Calculated properties

[AFQMC on cohesion (with the RPA's size correction)] Ca4NH5 [Immm]: AFQMC cohesive energy = 3.07 eV per atom, ratio of the correlation contribution to the total cohesive energy = 31 %